DFT results

HSE gives HfAu2Ga in P4/mmm, #123 an enthalpy of formation of -0.31 eV per atom.